Calculated properties

ScGaTa₂O₈ (space group P-4m2) by HSE06 -> calculated band gap 3.97 eV